Computed values

Formula; Symmetry; Case; Method; Remark; Result
Tb7CoI12; R-3; at 600 K; r2SCAN+rVV10; -; "median free path (heat carriers) 16 nm; median speed (heat carriers) 1.4 km/s; median lifetime (heat carriers) 11 ps"
CaCuTi(PO4)3; R3c; -; r2SCAN meta-GGA; has imaginary modes; "most imaginary phonon frequency -25 cm-1; highest phonon frequency 1208 cm-1; highest longitudinal phonon frequency at gamma 1208 cm-1"
LiFeCr4O8; F-43m; -; r2SCAN+U; -; isochoric specific heat at 298 K 0.622 J/(g K)
Ba2ZnN2; I4/mmm; -; r2SCAN meta-GGA; -; "rms displacement at 298 K (Ba, c) 0.103 Å; rms displacement at 298 K (Ba, perpendicular to c) 0.103 Å; rms displacement at 298 K (Zn, c) 0.101 Å; rms displacement at 298 K (Zn, perpendicular to c) 0.104 Å; rms displacement at 298 K (N, c) 0.108 Å; rms displacement at 298 K (N, perpendicular to c) 0.136 Å"